DFT results

When a (110) slab of La₂Ni₂O₅ [P4₂/m, #84] (9.3 Å thick) is calculated with r2SCAN, the ionization potential is 2.6 eV.